compound & symmetry & case & functional & electronic density of states near the Fermi level (within about 0.4 eV) [states/eV per atom] \\
\hline
tetragonal LaCdMg$_{3}$Sr$_{3}$ & I4mm, #107 & - & OFR2 & 0.928 \\
rhombohedral Sc$_{2}$Ge$_{3}$S$_{3}$Te$_{3}$ & R3m, #160 & substitutional Pb impurity at the Sc site (Pb$_{Sc}$) (3-fold site), 1/6 substitution & LDA & 0.172 \\
HfRhP & P31m & - & LDA & 0.479 \\
tetragonal Rh$_{2}$BaGe$_{2}$ & I4/mmm, #139 & - & r2SCAN+SOC & 0.304 \\
RuSn2 & I4/mcm & Mg substituting for Sn, 1 in 16 & r²SCAN & 0.646 \\
orthorhombic Ag$_{2}$Au & Fddd, #70 & substitutional Ga impurity at the Au site (Ga$_{Au}$), 1/8 substitution & HSE & 0.237 \\
trigonal W$_{3}$TaS$_{7}$Te & P3m1, #156 & neutral S vacancy (V$_{S}$) (site 7 of 7), supercell size: 36 atoms & HSE06+D3(BJ) & 0.071 \\
tetragonal Pd$_{4}$IrMg$_{5}$ & P4/mmm, #123 & substitutional Pt impurity at the Ir site (Pt$_{Ir}$), 1/4 substitution & HSE & 0.220 \\